| Crystal | Symmetry | Case | Functional | He atoms taken up per formula unit |
|---|---|---|---|---|
| Sr29La2O32 | Cmmm | element: He | the filling of voids (a learned potential's choice of filling) | 1 |